Zn3NiY [No. 11] by DFT (PBEsol) => formation energy per atom -0.32 eV per atom
ordered ZnS0.5Te0.5 [No. 122] by r2SCAN meta-GGA => formation energy per atom -0.75 eV per atom
GaNiZr4 [No. 124] by MS-B86bl => formation energy per atom -0.41 eV per atom
ordered In0.625Ga0.375Se [No. 6] by r²SCAN+D4 (remark: doubtful: it includes the strain energy of another functional's geometry) => formation energy per atom -0.65 eV per atom
Ba3In2AsP3 [Cm] by SG4 (remark: doubtful: it includes the strain energy of another functional's geometry) => formation energy per atom -0.75 eV per atom
CuSiP2 [No. 122] by r2SCAN meta-GGA => formation energy per atom -0.18 eV per atom
normal spinel SnMg2O4 by r2SCAN meta-GGA => formation energy per atom -2.52 eV per atom
Y2Al [Pnma] by DFT (PBEsol) => formation energy per atom -0.32 eV per atom